- wurtzite InP (No. 186), neutral In vacancy (V_In), 36-atom cell: revPBE (remark: doubtful: the moment doesn't fit the electron count, so bands are partly filled on this k-mesh) net μ_spin per cell 1.5 μ_B, max. atomic spin moment m_s 0.494 μ_B